[PBEsol] Si: the Si(001) surface with 4 Cl and 2 Si added, structure 624bbf: energy from the start = -0.78 eV